Simulation summary

SnPbS₂, 2D sheet, biaxial strain ε_∥ = -0.75%
functional: PBE
remark: doubtful
electron affinity (EA): 3.29 eV

GeBiSbSe₄, 2D sheet, biaxial strain ε_∥ = -1.2%
functional: LDA
remark: doubtful
electron affinity (EA): 5.55 eV

PbS, 2D sheet
functional: LDA
electron affinity (EA): 3.05 eV

GaTe, 2D sheet
functional: PBE+D3(BJ)
electron affinity (EA): 3.89 eV

WS₂, 2D sheet
functional: WC
electron affinity (EA): 3.81 eV

WSe2, sheet, on the lattice of WS2
functional: r2SCAN
electron affinity (EA): 3.49 eV

PtSe₂, 2D sheet, biaxial strain ε_∥ = +1.5%
functional: PBEsol
electron affinity (EA): 4.41 eV

As₄Se₃S₃, 2D sheet, uniaxial strain ε_xx = +4%, x ∥ shortest lattice vector
functional: PBE
remark: doubtful
electron affinity (EA): 3.63 eV

BiSbTe₃, 2D sheet, biaxial strain ε_∥ = +3%
functional: PBEsol
electron affinity (EA): 4.84 eV

GeSb₂Te₄, 2D sheet
functional: HSE03
electron affinity (EA): 4.03 eV

ScSbSe₂Te, 2D sheet
functional: PBEsol
remark: doubtful
electron affinity (EA): 3.84 eV

PtSnZr₂Se₈, 2D sheet
functional: rSCAN
electron affinity (EA): 5.35 eV

CrAgP₂Se₆, 2D sheet, uniaxial ΔL/L_0 = +3.6% along the in-plane direction orthogonal to a shortest lattice vector
functional: HSE06
electron affinity (EA): 4.33 eV

SnSb₂Te₄, 2D sheet
functional: LDA
electron affinity (EA): 4.47 eV

WMoTe4, sheet, -0.75% uniaxial strain in its plane, at right angles to a shortest lattice vector
functional: PBE
electron affinity (EA): 3.56 eV

GeSb₂SeTe₃, 2D sheet
functional: PBE
remark: doubtful
electron affinity (EA): 4.07 eV

TlGaS2, sheet
functional: r2SCAN
remark: doubtful
electron affinity (EA): 4.16 eV

Hf₂N₂ClBr, 2D sheet
functional: r²SCAN+rVV10
remark: doubtful
electron affinity (EA): 4.13 eV

GeSSe, 2D sheet
functional: PBE
remark: doubtful
electron affinity (EA): 5.92 eV

WMoS4, sheet, -1.5% uniaxial strain in its plane, at right angles to a shortest lattice vector
functional: revPBE+SOC
electron affinity (EA): 4.01 eV

W₃MoS₂Se₆, 2D sheet, biaxial strain ε_∥ = +1%
functional: HSE06@PBE
remark: doubtful
electron affinity (EA): 3.59 eV

Sn₃ZrS₈, 2D sheet, uniaxial ΔL/L_0 = -1.5% along the in-plane direction orthogonal to a shortest lattice vector
functional: PBE0@PBE
electron affinity (EA): 5.20 eV

BiOI, 2D sheet, uniaxial strain ε_xx = +1%, x ∥ shortest lattice vector
functional: PBE
electron affinity (EA): 4.87 eV

CdS, sheet
functional: vdW-DF2
electron affinity (EA): 4.87 eV